Relaxed structures from a DFT study of the gas-phase abstraction MoH2(EtCp)2 + O → MoH(EtCp)2 + OH

They can include metastable forms and fragments. Learned potentials proposed many of the starting structures.

The products' complex (14 C, 20 H, 1 Mo and 1 O atoms, triplet), relaxed in ωB97X-D3(BJ):
36
pbc="F F F"
Mo -1.152 0.508 -0.024
C 1.957 -0.318 2.205
H 1.359 -1.076 1.677
H 2.802 -0.024 1.561
H 2.379 -0.788 3.107
C 1.08 0.876 2.576
H 1.667 1.606 3.161
H 0.256 0.536 3.219
C 0.483 1.598 1.398
C -0.764 2.271 1.396
H -1.462 2.318 2.231
C -0.958 2.836 0.097
H -1.812 3.436 -0.216
C 0.24 2.616 -0.651
H 0.415 2.937 -1.677
C 1.108 1.842 0.128
H 2.079 1.457 -0.183
C 1.655 -2.614 -0.931
H 2.1 -3.487 -0.431
H 2.11 -1.712 -0.493
H 1.94 -2.654 -1.995
C 0.138 -2.608 -0.758
H -0.128 -2.622 0.312
H -0.289 -3.526 -1.197
C -0.547 -1.421 -1.384
C 0.06 -0.368 -2.135
H 1.127 -0.249 -2.312
C -0.949 0.527 -2.536
H -0.806 1.446 -3.103
C -2.202 0.039 -2.063
H -3.178 0.48 -2.253
C -1.951 -1.186 -1.383
H -2.701 -1.823 -0.913
H -2.756 0.877 0.316
H -2.093 -0.97 1.779
O -1.205 -0.759 1.474

The reactants' complex (14 C, 20 H, 1 Mo and 1 O atoms, triplet), relaxed in ωB97X-D3(BJ):
36
pbc="F F F"
Mo -0.128 -0.185 0.06
C 3.253 0.099 2.529
H 3.277 -0.565 1.65
H 3.848 0.996 2.293
H 3.755 -0.421 3.359
C 1.818 0.456 2.904
H 1.824 1.118 3.789
H 1.264 -0.451 3.196
C 1.031 1.142 1.817
C -0.374 1.266 1.802
H -1.057 0.841 2.536
C -0.733 2.002 0.625
H -1.744 2.321 0.369
C 0.489 2.536 0.068
H 0.553 3.157 -0.828
C 1.557 2.009 0.769
H 2.614 2.143 0.537
C -3.309 -2.08 -1.465
H -4.403 -2.112 -1.583
H -3.074 -2.098 -0.389
H -2.901 -2.998 -1.917
C -2.733 -0.831 -2.125
H -3.229 0.072 -1.735
H -2.945 -0.854 -3.209
C -1.242 -0.672 -1.962
C -0.292 -1.699 -1.718
H -0.524 -2.729 -1.456
C 1.01 -1.132 -1.756
H 1.945 -1.675 -1.628
C 0.879 0.256 -2.078
H 1.694 0.968 -2.184
C -0.501 0.534 -2.186
H -0.947 1.504 -2.401
H -1.735 -0.441 0.503
H 1.337 -0.849 0.544
O -0.278 -1.628 1.271
